Computed values

* pristine (101) facet of anatase TiO2, surface Ti atom (bonded to 5 O, and to O of the adsorbate; 0.8 Å below the adsorbate-free surface's top heavy atom) beside adsorbed atomic O, coverage = 0.86/nm2: HSE06 ΔSCF on r2SCAN+rVV10 geometries (remark: its calibration, in a metal, may not carry over; less sure for a transition metal in a compound) Ti 2p3/2 BE (vs. E_vac of the adsorbate-free surface, one-point calibration to experiment) 463.46 eV
* La2O3(0001) (hexagonal, hydroxylated, 10.0 OH/nm²), Ti atom (in C4H12N2Ti; bonded to 2 N, and to 2 O of the surface) of the adsorbed product of the step O-H* + O-Ti(NMe2)3* → (O)2Ti(NMe2)2* + HNMe2 (earlier: Ti(NMe2)4 binds at O-H and loses NMe2 as HNMe2), coverage = 0.83/nm2: r2SCAN ΔSCF on r2SCAN+rVV10 geometries (remark: its lab check passed, but had no case like this; one of several forms of this termination; the surface is metastable, as it has a lower form; its calibration, in a metal, may not carry over; the product may have lower forms; a little less sure, as it converged slowly; less sure for a transition metal in a compound) Ti 2p3/2 BE (vs. E_vac of the adsorbate-free surface, one-point calibration to experiment) 459.60 eV